- cubic Ni2GeO4 [Fd-3m, no. 227]: GGA-PBEsol ΔE_f -1.12 eV/atom
- CrB4 [Immm]: HSE density of electronic states g(E) within roughly 0.2 eV on either side of the Fermi level 0.066 states/eV per atom
- Li3SbSe2Te2 [Cmm2]: HSE ρ_calc 3.237 g/cm3, average nearest-neighbor distance 2.588 Å, lattice constant a 8.880 Å, unit-cell edge length b 9.730 Å, length of lattice vector c 6.599 Å, average distance from the Sb site to its 4 nearest neighbors 2.583 Å
- orthorhombic ordered AlP0.8As0.2 [Imm2, no. 44]: GGA-PBEsol (remark: without LO-TO splitting) highest-frequency Γ mode without LO–TO splitting 442 cm^-1
- Rb2ZnGeSe4 [I-42m]: PET-MAD-S 1.6 (machine-learned potential) VRH shear modulus G 14.85 GPa, VRH-averaged elastic modulus E 37.13 GPa, elastic modulus C11 42.38 GPa, elastic modulus C12 13.12 GPa, elastic modulus C13 8.84 GPa, elastic modulus C33 84.17 GPa
- Ca2IrGaN [P4/mmm]: PET-OMat-S (machine-learned potential) ΔE_f -0.59 eV/atom
- orthorhombic InGa3Sb2As2 [Amm2, no. 38]: HSE ΔE_f -0.29 eV/atom
- orthorhombic Rb3AuI2 [Immm, no. 71]: r²SCAN lowest optical-branch frequency at the BZ center (negative for an imaginary mode) 31.33 cm^-1
- tetragonal La2ZnO2 [I4/mmm, no. 139]: vdW-DF3-opt1 volume 21.3 Å³/atom
- rhombohedral Sn2Ge2SSe3 [R3m, no. 160], +1.5% strain along the [11-20] axis, no transverse cell relaxation: GGA-PBEsol calculated bandgap energy 0.30 eV
- triclinic InGaTeS5 [P1, no. 1]: GGA-PBEsol (remark: without LO-TO splitting) highest-frequency Γ mode without LO–TO splitting 374 cm^-1
- tetragonal ordered Mg0.5Zn0.5Se [P-4m2, no. 115], at p = 2 GPa: PET-OMat-S (machine-learned potential) average κ_L at 300 K 13.39 W m⁻¹ K⁻¹, phonon thermal conductivity κ_ph in the plane normal to c at 300 K 13.88 W m⁻¹ K⁻¹, κ_L along the c axis at 300 K 12.42 W m⁻¹ K⁻¹, κ_l,avg (300 K, no isotope scattering) 14.07 W m⁻¹ K⁻¹